Ca₅Mg₂Zn (Pbam) was studied in r²SCAN (remark: metallic, and in good metals electrons carry most of the heat), where its Pugh's ratio B/G equals 1.76, its longitudinal wave velocity equals 4.61 km/s, its speed of sound (transverse waves) equals 2.62 km/s, its average elastic wave velocity vm equals 2.91 km/s, its Debye characteristic temperature equals 272 K and its minimum lattice thermal conductivity equals 0.54 W/m-K.
In2GeSe4 (C2/m) was studied in r2SCAN+rVV10, where its Ge quadrupolar coupling magnitude equals 6.72 MHz and its Ge NQR frequency ν_NQR (highest line) equals 1.07 MHz.
Within r²SCAN, HfZr3Ge2C2 (P3m1) is found to have a density of states at the Fermi level of 0.38 per eV per atom.
Within r²SCAN, YSc (Cm) is found to have an unscreened plasma frequency of 1.77 eV, an rms band velocity at the Fermi level of 2.13 ×10⁵ m/s, a resistivity–mean free path product (ρλ) of 34.7 ×10⁻¹⁶ Ω m², an ωp,min of 1.12 eV, a maximum plasma energy ħω_p of 2.44 eV and an electrical resistivity times electron mean free path (ρ·λ) for transport along the best axis of 18.7 ×10⁻¹⁶ Ω m².
Cu₄Zn₃Ga₂ (R3̄m) was studied in r²SCAN, where its average Bader volume of Cu equals 13.1 Å^3, its average Bader volume of Zn equals 12.7 Å^3 and its average Bader volume of Ga equals 16.1 Å^3.
Within r2SCAN+U, Fe₁₀O₁₁ (P1̄) is found to have an incompressibility of 167 GPa.
K₃Tb₃ThSe₈ (R3̄m) was studied in r2SCAN+rVV10, where its ab-plane hole mass equals 0.66 m₀ and its m*h,∥c equals 8.8 m₀.
Cs₂TcIBr₅ (I4mm) was studied in r2SCAN+rVV10, where its formation energy from the elements equals -1.30 eV/atom.
Within HSE, LaPd₂Au₃ (Imm2) is found to have a calculated Eg of 0.00 eV.
CsBe₂MoF₈ (R3̄) was studied in r2SCAN+U, where its EFG Vzz (Cs) equals 9.70 ×10²¹ V/m², its EFG asymmetry parameter η at the Cs site equals 0.00, its Cs quadrupolar coupling magnitude equals 0.804 MHz, its Cs NQR frequency ν_NQR (highest line) equals 0.172 MHz, its EFG Vzz (Be) equals -0.40 ×10²¹ V/m² and its EFG asymmetry parameter η at the Be site equals 0.00.
Within r2SCAN + SOC, TlCd(NO₂)₃ (R3) is found to have a spin splitting ΔEVB of 0.00 meV, a CB spin splitting of 170 meV and a spin-splitting parameter α of the conduction band of 0.49 eV Å.
Within HSE, C6H8Cl2N2Pd (P2/c) is found to have a calculated minimum vertical gap between the valence and conduction bands of 3.10 eV and a calculated band gap with SOC of 2.99 eV.
WMo₃ (P4/mmm) was studied in r²SCAN, where its density of states at the Fermi level equals 0.51 per eV per atom.
wurtzite-derived Zn₂PN₃ was studied in r²SCAN, where its number of 3d electrons per zinc atom in filled states equals 10, its occupied Zn 3d band centre relative to the VBM equals -5.58 eV, its number of 3p electrons per phosphorus atom in filled states equals 1.4, its occupied P 3p band centre relative to the VBM equals -6.54 eV, its number of 2p electrons per nitrogen atom in filled states equals 4.6 and its occupied N 2p band centre relative to the VBM equals -3.85 eV.
Within r²SCAN, TaNbIrPd (Pmmm) is found to have a calculated band gap with SOC of 0.00 eV.
ScNb5C6 (C2/m) was studied in r²SCAN, where its density of states at the Fermi level equals 0.29 per eV per atom.